PBEsol gives the Ca2AsH (100) surface (P4/nmm, #129) (film 6.5 angstroms in thickness) an electron affinity χ of 1.9 eV. MS-PBEl predicts that the LaAuO (101) surface (P4/nmm, #129) (film 3.5 angstroms in thickness) has an electron affinity χ of 2.2 eV. r2SCAN gives the wurtzite cadmium telluride (10-10) surface (P63mc, #186) (film 11.9 angstroms in thickness) an electron affinity χ of 3.9 eV. In experiments on CdTe (cubic, F-43m), the electron affinity is 4.28 eV. EV93 gives the MgSbSe2I (010) surface (C2/m, #12) (film 4.0 angstroms in thickness) an electron affinity χ of 3.4 eV. r2SCAN predicts that a two-dimensional (2D) nanosheet of ScInS3 has an electron affinity χ of 4.5 eV. BEEF-vdW predicts that the cubic Cs2NaAlF6 (110) surface (film 6.1 angstroms in thickness) has an electron affinity χ of 2.4 eV. LDA gives the (11-20) surface of CaAl2Si2-type BaMg2As2 (P-3m1) (11.2 Å film) an electron affinity χ of 2.9 eV. rev-vdW-DF2 gives the CdSbO2Cl (010) surface (P21/m, #11) (film 12.0 angstroms in thickness) an electron affinity χ of 3.7 eV. SG4 gives the InAl2N3 (010) surface (Cc, #9) (film 4.9 angstroms in thickness) an electron affinity χ of 3.9 eV. HSE12s predicts that the Mg2AgAlS4 (100) surface (I-42m, #121) (film 5.7 angstroms in thickness) has an electron affinity χ of 4.3 eV. HSE06 gives the SrHfP2 (11-20) surface (R3m, #160) (film 9.6 angstroms in thickness) an electron affinity χ of 3.3 eV. PBEsol gives the NaAcPb2S4 (100) surface (I4/mmm, #139) (film 11.8 angstroms in thickness) an electron affinity χ of 2.8 eV. r2SCAN gives the CsInBiH (11-20) surface (P3m1, #156) (film 7.1 angstroms in thickness) an electron affinity χ of 2.5 eV. PBEsol gives the (010) surface of HfZrO4 (Pc) (5.0 Å film) an electron affinity χ of 3.8 eV. PBEsol gives the Ca4PBr5 (010) surface (C2/m, #12) (film 6.2 angstroms in thickness) an electron affinity χ of 2.9 eV. HSE06 gives the Rb3AuI2 (100) surface (I4/mmm, #139) (film 10.2 angstroms in thickness) an electron affinity χ of 1.7 eV.